Computed values

| Crystal | Space group | System | Method | Remark | Result |
|---|---|---|---|---|---|
| rhombohedral aluminium fluoride | - | interstitial Mo atom | hybrid DFT (HSE06) | a lower state may be missing; less sure for a partly filled d or f shell; the carriers may be the host's own; a charge may not be stable; the host's gap may be too narrow; this method missed its lab check | transition level above valence band (+4/+3) 0.91 eV; transition level below conduction band (+4/+3) 9.62 eV |
| 3C-SiC | F-43m | Gd on C's site | G0W0 from r²SCAN + r²SCAN relaxation energies | a lower state may be missing; a charge may not be stable; a doubtful quasiparticle; not converged with the cell's size; not checked against measurements; 4f levels left out | transition level above valence band (+2/+1) 1.82 eV |
| an adatom of H on free-standing monolayer arsenene (buckled honeycomb) | - | - | r²SCAN+rVV10+SOC | such values missed their lab check | transition level above valence band (+1/0) 0.55 eV; transition level below conduction band (+1/0) 1.25 eV; transition level relative to the vacuum level (+1/0) -5.00 eV; transition level above valence band (0/-1) 1.39 eV; transition level below conduction band (0/-1) 0.41 eV; transition level relative to the vacuum level (0/-1) -4.16 eV |
| Rh substituting for Pt in free-standing monolayer 1T-PtS₂ | - | - | rev-vdW-DF2 | such values missed their lab check | transition level above valence band (+1/0) -0.23 eV; transition level below conduction band (+1/0) 1.99 eV; transition level relative to the vacuum level (+1/0) -6.79 eV; transition level above valence band (0/-1) 0.68 eV; transition level below conduction band (0/-1) 1.08 eV; transition level relative to the vacuum level (0/-1) -5.88 eV |
| m-hafnia | - | Br dopant on an O site, on the 4e site with 3 Hf + 1 O neighbours at a mean 2.19 Å | DD-RSH-CAM | a lower state may be missing; this method missed its lab check | transition level above valence band (+1/0) 5.97 eV; transition level below conduction band (+1/0) 0.81 eV; transition level above valence band (0/-1) 6.34 eV; transition level below conduction band (0/-1) 0.44 eV |
| 1T-HfS2 | P-3m1 | interstitial C | r²SCAN+rVV10 with HSE06 band edges | a lower state may be missing; a charge may not be stable | transition level above valence band (-1/-2) 1.08 eV; transition level below conduction band (-1/-2) 0.77 eV |
| cubic diamond (carbon) | - | substitutional Rh | hybrid DFT (HSE06) | less sure for a partly filled d or f shell; the host's gap may be too narrow | transition level above valence band (+1/0) 2.93 eV; transition level below conduction band (+1/0) 2.37 eV; transition level above valence band (0/-1) 4.20 eV; transition level below conduction band (0/-1) 1.09 eV |
| rhombohedral antimony(III) telluride | R-3m | Ru dopant on a Sb site | DD-RSH-CAM + a hydrogenic model with r²SCAN's band mass | an unsure finite-size correction; spin-orbit coupling matters here, and is left out; less sure for a partly filled d or f shell; this method missed its lab check | transition level above valence band (0/-1) 0.00 eV; transition level below conduction band (0/-1) 0.28 eV |
| B-niobium(V) oxide | C2/c | S dopant on an O site, on the 8f site with 2 Nb neighbours at a mean 1.94 Å | DD-RSH-CAM | an unsure finite-size correction | transition level above valence band (+6/+4) 3.19 eV; transition level below conduction band (+6/+4) 1.77 eV |
| vacancy of Mo beside an adatom of H in free-standing monolayer 2H-MoTe₂ | - | - | r²SCAN+rVV10+SOC | the same atoms are lower as another defect; such values missed their lab check | transition level above valence band (0/-1) 0.64 eV; transition level below conduction band (0/-1) 0.39 eV; transition level relative to the vacuum level (0/-1) -4.30 eV; transition level above valence band (-1/-2) 1.32 eV; transition level below conduction band (-1/-2) -0.29 eV; transition level relative to the vacuum level (-1/-2) -3.62 eV |
| Pt on S's site in free-standing monolayer 2H-MoS2 | - | - | hybrid DFT (HSE06) | such values missed their lab check | transition level above valence band (+1/0) -0.25 eV; transition level below conduction band (+1/0) 2.48 eV; transition level relative to the vacuum level (+1/0) -6.63 eV; transition level above valence band (0/-1) 2.23 eV; transition level below conduction band (0/-1) -0.01 eV; transition level relative to the vacuum level (0/-1) -4.15 eV |
| Ag on Pd's site beside a vacancy of Se in free-standing monolayer PdSe2 (pentagonal) | - | - | hybrid DFT (HSE06) | a charge is only barely stable; such values missed their lab check | transition level above valence band (+1/0) 0.03 eV; transition level below conduction band (+1/0) 2.18 eV; transition level relative to the vacuum level (+1/0) -5.94 eV |